DFT results

Within PBEsol on r2SCAN+rVV10 geometries, a free-standing (001) film of 6 cation layers cut from monoclinic (P21/c) ZrO2 (2×1 cell, bare, doped with 2 Ga for Zr and 1 O vacancy per 54 Å² cell, dopants in the outermost cation layer) (remark: not checked against measurements) is found to have a solution energy (taking up β-Ga2O3 and giving off monoclinic ZrO2) of 0.012 eV per Ga and a change on doping in the vacuum-level step (face near the dopants minus far face) of -0.01 eV.